First-principles data

We ran PBEsol+DMFT on lead at the chromium position (site 2 of 2) in GeCr2VSe6 in R3 (1/8 substitution) and found that its maximum long-time d-shell magnetic moment in the paramagnetic phase is 3.370 Bohr magnetons and its largest instantaneous d-shell moment m_inst is 3.585 Bohr magnetons. We ran PBEsol+DMFT on cobalt at the arsenic position in GaNi5As in P4/mmm (1/4 substitution) and found that its maximum long-time d-shell magnetic moment in the paramagnetic phase is 1.775 Bohr magnetons and its largest instantaneous d-shell moment m_inst is 1.946 Bohr magnetons. When CoFe7 in Pmmm is calculated with PBEsol+DMFT, the maximum long-time d-shell magnetic moment in the paramagnetic phase is 1.941 Bohr magnetons and the largest instantaneous d-shell moment m_inst is 2.414 Bohr magnetons. When zinc at the indium position in SnInTi4C2 in P-6m2 (1/4 substitution) is calculated with PBEsol+DMFT, the maximum long-time d-shell magnetic moment in the paramagnetic phase is 0.087 Bohr magnetons and the largest instantaneous d-shell moment m_inst is 1.580 Bohr magnetons. When nickel at the cobalt position in WCoP2 in P63/mmc (1/8 substitution) is calculated with PBEsol+DMFT, the maximum long-time d-shell magnetic moment in the paramagnetic phase is 0.086 Bohr magnetons and the largest instantaneous d-shell moment m_inst is 1.312 Bohr magnetons. When aluminum at the iron position in CuFeTa4 in P4/mcc (1/4 substitution) is calculated with PBEsol+DMFT, the maximum long-time d-shell magnetic moment in the paramagnetic phase is 0.361 Bohr magnetons and the largest instantaneous d-shell moment m_inst is 1.784 Bohr magnetons. When zinc at the cobalt position in GaCoFeRu in F-43m (25% Zn doping) is calculated with PBEsol+DMFT, the maximum long-time d-shell magnetic moment in the paramagnetic phase is 2.572 Bohr magnetons and the largest instantaneous d-shell moment m_inst is 2.786 Bohr magnetons. When a neutral aluminum vacancy (14-fold site) in Al3Co2Mn in P4/mmm (24-atom simulation cell) is calculated with PBEsol+DMFT, the maximum long-time d-shell magnetic moment in the paramagnetic phase is 2.454 Bohr magnetons and the largest instantaneous d-shell moment m_inst is 2.892 Bohr magnetons. We ran PBEsol+DMFT on monoclinic VTe2 in C2/m and found that its maximum long-time d-shell magnetic moment in the paramagnetic phase is 1.342 Bohr magnetons, its largest instantaneous d-shell moment m_inst is 2.281 Bohr magnetons and its quasiparticle mass enhancement 1/Z is 2.026. When phosphorus at the selenium position (site 1 of 4) in 4H-NbSe2 in P-6m2 (1/24 substitution) is calculated with PBEsol+DMFT, the maximum long-time d-shell magnetic moment in the paramagnetic phase is 0.277 Bohr magnetons and the largest instantaneous d-shell moment m_inst is 1.715 Bohr magnetons. When a neutral aluminum vacancy in AlCuF6 in R-3 (32-atom simulation cell) is calculated with PBEsol+DMFT, the maximum long-time d-shell magnetic moment in the paramagnetic phase is 1.792 Bohr magnetons and the largest instantaneous d-shell moment m_inst is 1.840 Bohr magnetons. When phosphorus at the carbon position in CV2 in P-3m1 (1/9 substitution) is calculated with PBEsol+DMFT, the maximum long-time d-shell magnetic moment in the paramagnetic phase is 0.123 Bohr magnetons and the largest instantaneous d-shell moment m_inst is 1.793 Bohr magnetons. When neutral antisite indium on the palladium sublattice in InPd4PtGe in P4/mmm (28-atom simulation cell) is calculated with PBEsol+DMFT, the maximum long-time d-shell magnetic moment in the paramagnetic phase is 0.025 Bohr magnetons and the largest instantaneous d-shell moment m_inst is 0.723 Bohr magnetons. We ran PBEsol+DMFT on vanadium at the cobalt position in GaCoMn2 in F-43m (1/8 substitution) and found that its maximum long-time d-shell magnetic moment in the paramagnetic phase is 3.272 Bohr magnetons and its largest instantaneous d-shell moment m_inst is 3.498 Bohr magnetons. We ran PBEsol+DMFT on carbon at the oxygen position (site 1 of 3) in high-pressure delta-V2O5 (10% C doping) and found that its maximum long-time d-shell magnetic moment in the paramagnetic phase is 0.113 Bohr magnetons and its largest instantaneous d-shell moment m_inst is 1.521 Bohr magnetons. We ran PBEsol+DMFT on oxygen at the nitrogen position (next to 3 Cr and 3 Ti) in ZrTi2CrN4 in R3m (1/16 substitution) and found that its maximum long-time d-shell magnetic moment in the paramagnetic phase is 2.038 Bohr magnetons and its largest instantaneous d-shell moment m_inst is 2.518 Bohr magnetons.